Crystal  System  Method  Remark  Lowest principal elastic dipole moment at charge -1 and EF = Ev (positive sign: defect expands the lattice) [eV]  Elastic dipole tensor, middle principal component, q = -1, EF at VBM, positive if the defect expands the lattice [eV]  Largest principal value of the elastic dipole tensor in charge state -1 with the Fermi level at the VBM (positive for lattice expansion) [eV]
theta-Al2O3  antimony interstitial (Sb_i), minimum-energy geometry along the jump path  PBEsol  not checked against measurements  19.1  29.6  61.0